- CaAu2Al3 in C2/m, No. 12: DFT-r2SCAN DOS at EF 0.39 per eV per atom
- Ag3Au2Ge in Imma, No. 74: DFT-r2SCAN ħω_p 5.33 eV, root mean square (RMS) electron velocity on the Fermi surface 8.11 ×10⁵ m/s, interconnect figure of merit ρλ 15.2 ×10⁻¹⁶ Ω m², ħω_p,min 4.46 eV, maximum plasma energy ħω_p 5.75 eV, electrical resistivity times electron mean free path (ρ·λ) for transport along the best axis 13.0 ×10⁻¹⁶ Ω m²